{"compound": "NaNO2", "space_group": "Imm2", "system": "at 5 GPa", "method": "DFT-PBEsol", "remark": "without LO-TO splitting", "highest Γ-point phonon frequency [cm⁻¹]": 1365, "lab value": "NaNO2 (ferroelectric, Imm2) at ambient pressure: highest zone-centre phonon = 1320 cm⁻¹ (298 K, A1 internal mode nu1, only TO modes listed)"}